DFT results

[HSE06 on r2SCAN geometries] glassy InGaZnO4, H atom (neighbours Zn at 1.74 Å (which has 3 O), In at 1.89 Å (4 O); nearest O at 2.75 and 2.80 Å) at an O vacancy holding two H (charge +2; as one H on metal and a hydroxyl; the missing O was bonded to 2 In, 1 Ga and 1 Zn; nearest metals In at 2.0 Å, Zn at 2.1 Å, Ga at 2.3 Å, In at 2.8 Å and Zn at 3.2 Å) (remark: such values missed their lab check, which had only other elements; a learned potential made the glass): quadrupole coupling C_Q of ²H = 0.050 MHz, field-gradient asymmetry η = 0.50